{"compound": "AlTiY", "space_group": "P4/nmm", "method": "PBEsol", "formation enthalpy [eV/atom]": -0.21}
{"compound": "RhBaO2", "space_group": "Cmcm", "method": "r2SCAN", "formation enthalpy [eV/atom]": -1.89}
{"compound": "NbTaSiC3", "space_group": "P3m1", "method": "r2SCAN", "formation enthalpy [eV/atom]": -0.05}
{"compound": "delafossite CuScO2", "space_group": "R-3m", "method": "RPA@r²SCAN", "formation enthalpy [eV/atom]": -2.64}
{"compound": "PdCs2F3Cl", "space_group": "Amm2", "method": "r²SCAN+D3(BJ)-ATM", "formation enthalpy [eV/atom]": -2.22}
{"compound": "ZnMg3Si4As8", "space_group": "P1", "method": "PET-MAD-S 1.6 (machine-learned potential)", "formation enthalpy [eV/atom]": -0.36}
{"compound": "Zn3Al3V2", "space_group": "C222", "method": "AM05", "remark": "doubtful: it includes the strain energy of another functional's geometry", "formation enthalpy [eV/atom]": -0.08}
{"compound": "YLaMg", "space_group": "I4mm", "method": "LDA", "remark": "doubtful: it includes the strain energy of another functional's geometry", "formation enthalpy [eV/atom]": -0.04}